{"compound": "PbMnI4", "space_group": "R-3m", "method": "r2SCAN meta-GGA", "self-consistent anisotropy field in r2SCAN [T]": 0.4, "self-consistent magnetic hardness κ in r2SCAN": 0.84, "self-consistent bound on the energy product in r2SCAN [kJ/m³]": 13, "magnetisation μ0M in r2SCAN [T]": 0.26}
{"compound": "Mn4PbSb3", "space_group": "P-6m2", "method": "r2SCAN meta-GGA", "self-consistent anisotropy field in r2SCAN [T]": 5.5, "self-consistent magnetic hardness κ in r2SCAN": 1.68, "self-consistent bound on the energy product in r2SCAN [kJ/m³]": 190, "magnetisation μ0M in r2SCAN [T]": 0.98}
{"compound": "Mn3RhPt4", "space_group": "Cmmm", "method": "r2SCAN meta-GGA", "self-consistent anisotropy field in r2SCAN [T]": 7.9, "self-consistent magnetic hardness κ in r2SCAN": 2.94, "self-consistent bound on the energy product in r2SCAN [kJ/m³]": 42, "magnetisation μ0M in r2SCAN [T]": 0.46}
{"compound": "WMnB", "space_group": "Pnma", "method": "r2SCAN meta-GGA", "self-consistent anisotropy field in r2SCAN [T]": 6.1, "self-consistent magnetic hardness κ in r2SCAN": 2.09, "self-consistent bound on the energy product in r2SCAN [kJ/m³]": 97, "magnetisation μ0M in r2SCAN [T]": 0.70}
{"compound": "FeNiPt2", "space_group": "I4/mmm", "method": "r2SCAN meta-GGA", "self-consistent anisotropy field in r2SCAN [T]": 6.5, "self-consistent magnetic hardness κ in r2SCAN": 1.75, "self-consistent bound on the energy product in r2SCAN [kJ/m³]": 224, "magnetisation μ0M in r2SCAN [T]": 1.06}
{"compound": "NbCoP", "space_group": "Pnma", "method": "r2SCAN meta-GGA", "self-consistent anisotropy field in r2SCAN [T]": 5.3, "self-consistent magnetic hardness κ in r2SCAN": 3.34, "self-consistent bound on the energy product in r2SCAN [kJ/m³]": 11, "magnetisation μ0M in r2SCAN [T]": 0.24}